Simulation summary

Q: What does r2SCAN+rVV10 give for Li3Cd8 (No. 166)?
A: The mean ε2 of the transitions between bands from 800 to 2500 nm is 27.7, the mean absorption of a small sphere in water from 700 to 1350 nm is 4.1 μm² per μm³ and the mean absorption of a small sphere in water from 400 to 700 nm is 10.1 μm² per μm³.

Task: estimate the r²SCAN result for Ti7TaC8 (No. 225).
Answer: mean ε2 of the transitions between bands from 800 to 2500 nm 11.5, mean absorption of a small sphere in water from 700 to 1350 nm 5.7 μm² per μm³ and mean absorption of a small sphere in water from 400 to 700 nm 9.9 μm² per μm³

Q: What does r²SCAN give for Hf2Ti3C4 (No. 12)?
A: The mean ε2 of the transitions between bands from 800 to 2500 nm is 18.3, the mean absorption of a small sphere in water from 700 to 1350 nm is 6.14 μm² per μm³ and the mean absorption of a small sphere in water from 400 to 700 nm is 12.7 μm² per μm³.

Task: estimate the r²SCAN result for Sc7Ni2Te2 (No. 44).
Answer: mean ε2 of the transitions between bands from 800 to 2500 nm 26.7, mean absorption of a small sphere in water from 700 to 1350 nm 7.0 μm² per μm³ and mean absorption of a small sphere in water from 400 to 700 nm 16.7 μm² per μm³

Task: estimate the r²SCAN result for Zr2Te3 (No. 163).
Answer: mean ε2 of the transitions between bands from 800 to 2500 nm 18.6, mean absorption of a small sphere in water from 700 to 1350 nm 8.6 μm² per μm³ and mean absorption of a small sphere in water from 400 to 700 nm 15.4 μm² per μm³

Task: estimate the r2SCAN+rVV10 result for Ti4NiBi2 (No. 140).
Answer: mean ε2 of the transitions between bands from 800 to 2500 nm 38.5, mean absorption of a small sphere in water from 700 to 1350 nm 4.2 μm² per μm³ and mean absorption of a small sphere in water from 400 to 700 nm 12.6 μm² per μm³

Q: What does r²SCAN give for LaPt2B2C (I4/mmm)?
A: The mean ε2 of the transitions between bands from 800 to 2500 nm is 12.4, the mean absorption of a small sphere in water from 700 to 1350 nm is 8.7 μm² per μm³ and the mean absorption of a small sphere in water from 400 to 700 nm is 16.0 μm² per μm³.

Task: estimate the r²SCAN result for V5Ge (No. 65).
Answer: mean ε2 of the transitions between bands from 800 to 2500 nm 50.6, mean absorption of a small sphere in water from 700 to 1350 nm 3.9 μm² per μm³ and mean absorption of a small sphere in water from 400 to 700 nm 9.9 μm² per μm³

Q: What does r²SCAN give for Y4Ni3Al16 (No. 123)?
A: The mean ε2 of the transitions between bands from 800 to 2500 nm is 34.6, the mean absorption of a small sphere in water from 700 to 1350 nm is 4.4 μm² per μm³ and the mean absorption of a small sphere in water from 400 to 700 nm is 10.8 μm² per μm³.

Task: estimate the r²SCAN result for TaW3 (Fm-3m).
Answer: mean ε2 of the transitions between bands from 800 to 2500 nm 32.6, mean absorption of a small sphere in water from 700 to 1350 nm 4.4 μm² per μm³ and mean absorption of a small sphere in water from 400 to 700 nm 12.0 μm² per μm³

Q: What does r²SCAN give for Pd5Ag2Sb (No. 139)?
A: The mean ε2 of the transitions between bands from 800 to 2500 nm is 42.3, the mean absorption of a small sphere in water from 700 to 1350 nm is 3.9 μm² per μm³ and the mean absorption of a small sphere in water from 400 to 700 nm is 18.2 μm² per μm³.

Task: estimate the r²SCAN result for Pt6Si5 (No. 11).
Answer: mean ε2 of the transitions between bands from 800 to 2500 nm 20.7, mean absorption of a small sphere in water from 700 to 1350 nm 4.2 μm² per μm³ and mean absorption of a small sphere in water from 400 to 700 nm 10.9 μm² per μm³

Q: What does r²SCAN give for Ti5CuBi3 (No. 193)?
A: The mean ε2 of the transitions between bands from 800 to 2500 nm is 35.3, the mean absorption of a small sphere in water from 700 to 1350 nm is 5.4 μm² per μm³ and the mean absorption of a small sphere in water from 400 to 700 nm is 14.6 μm² per μm³.

Task: estimate the r²SCAN result for Fe4Ni (No. 69).
Answer: mean ε2 of the transitions between bands from 800 to 2500 nm 20.7, mean absorption of a small sphere in water from 700 to 1350 nm 5.9 μm² per μm³ and mean absorption of a small sphere in water from 400 to 700 nm 15.4 μm² per μm³

Task: estimate the r²SCAN result for MgTi2N3 (Immm).
Answer: mean ε2 of the transitions between bands from 800 to 2500 nm 4.0, mean absorption of a small sphere in water from 700 to 1350 nm 18.8 μm² per μm³ and mean absorption of a small sphere in water from 400 to 700 nm 10.3 μm² per μm³

Q: What does r²SCAN give for U2Ni3Si6 (No. 65)?
A: The mean ε2 of the transitions between bands from 800 to 2500 nm is 37.0, the mean absorption of a small sphere in water from 700 to 1350 nm is 4.3 μm² per μm³ and the mean absorption of a small sphere in water from 400 to 700 nm is 13.0 μm² per μm³.

Q: What does r²SCAN give for Sr3Al8 (Immm)?
A: The mean ε2 of the transitions between bands from 800 to 2500 nm is 21.9, the mean absorption of a small sphere in water from 700 to 1350 nm is 5.9 μm² per μm³ and the mean absorption of a small sphere in water from 400 to 700 nm is 14.0 μm² per μm³.

Q: What does r²SCAN give for DyMgPd (P-62m)?
A: The mean ε2 of the transitions between bands from 800 to 2500 nm is 43.2, the mean absorption of a small sphere in water from 700 to 1350 nm is 5.5 μm² per μm³ and the mean absorption of a small sphere in water from 400 to 700 nm is 26.2 μm² per μm³.

Q: What does r²SCAN give for Ba3O (No. 148)?
A: The mean ε2 of the transitions between bands from 800 to 2500 nm is 15.6, the mean absorption of a small sphere in water from 700 to 1350 nm is 17.1 μm² per μm³ and the mean absorption of a small sphere in water from 400 to 700 nm is 32.9 μm² per μm³.

Task: estimate the r²SCAN result for MgNbPd6 (No. 225).
Answer: mean ε2 of the transitions between bands from 800 to 2500 nm 33.2, mean absorption of a small sphere in water from 700 to 1350 nm 2.7 μm² per μm³ and mean absorption of a small sphere in water from 400 to 700 nm 9.0 μm² per μm³

Task: estimate the r²SCAN result for HfAl4C4 (P-3m1).
Answer: mean ε2 of the transitions between bands from 800 to 2500 nm 3.5, mean absorption of a small sphere in water from 700 to 1350 nm 3.4 μm² per μm³ and mean absorption of a small sphere in water from 400 to 700 nm 10.5 μm² per μm³

Q: What does r²SCAN give for Mn3Ni5 (Cmmm)?
A: The mean ε2 of the transitions between bands from 800 to 2500 nm is 38.7, the mean absorption of a small sphere in water from 700 to 1350 nm is 3.25 μm² per μm³ and the mean absorption of a small sphere in water from 400 to 700 nm is 9.3 μm² per μm³.

Q: What does r²SCAN give for Fe5Co4 (No. 139)?
A: The mean ε2 of the transitions between bands from 800 to 2500 nm is 20.2, the mean absorption of a small sphere in water from 700 to 1350 nm is 6.1 μm² per μm³ and the mean absorption of a small sphere in water from 400 to 700 nm is 14.5 μm² per μm³.

Q: What does r²SCAN give for Sr4Cu3Si (P-6m2)?
A: The mean ε2 of the transitions between bands from 800 to 2500 nm is 27.2, the mean absorption of a small sphere in water from 700 to 1350 nm is 8.4 μm² per μm³ and the mean absorption of a small sphere in water from 400 to 700 nm is 41.7 μm² per μm³.